DFT results

- Rb2Zn(SeO3)2 [R-3m]: r2SCAN+rVV10 bulk modulus 63 GPa